Q: What does hybrid DFT (HSE06) give for a Ta(Hf) center in baddeleyite-type HfO2 (charge 0, spin 1/2, about C1 symmetry, nucleus: O with 1 Ta at 2.15 Å and 3 Hf at 2.15 to 2.24 Å, 2.15 Å from the atom with the most spin)?
A: The isotropic ¹⁷O hyperfine coupling a is 1.01 MHz, the axial ¹⁷O hyperfine coupling b (A∥ = a + 2b) is -3.83 MHz, the net spin on the atom (in its Voronoi cell) is 0.038 electrons and the net p spin on the atom (in its PAW sphere) is 0.007 electrons.

Q: What does hybrid DFT (HSE06) give for a nearest-neighbor B(Si)–C(O) pair in quartz (SiO2) (space group P3221) (charge 0, spin 1/2, about C1 symmetry, nucleus: O with 1 B at 1.36 Å and 1 Si at 1.62 Å, 2.55 Å from the atom with the most spin)?
A: The isotropic ¹⁷O hyperfine coupling a is -8.52 MHz, the axial ¹⁷O hyperfine coupling b (A∥ = a + 2b) is -3.46 MHz, the quadrupole coupling eQVzz/h of ¹⁷O is -5.31 MHz, the field-gradient asymmetry η is 0.60, the net spin on the atom (in its Voronoi cell) is 0.019 electrons and the net s spin on the atom (in its PAW sphere) is 0.001 electrons.

Q: What does DD-PBE0 on HSE06 geometries give for an Al(i) center in α-Al2O3 (space group R-3c) (charge +2, spin 1/2, about C3 symmetry, nucleus: O with 4 Al at 1.85 to 1.97 Å, 4.34 Å from the atom with the most spin, mean of 3 alike) (remark: this charge is never the stable one)?
A: The isotropic ¹⁷O hyperfine coupling a is -6.31 MHz, the axial ¹⁷O hyperfine coupling b (A∥ = a + 2b) is -0.65 MHz, the quadrupole coupling eQVzz/h of ¹⁷O is 2.20 MHz and the net spin on the atom (in its Voronoi cell) is 0.004 electrons.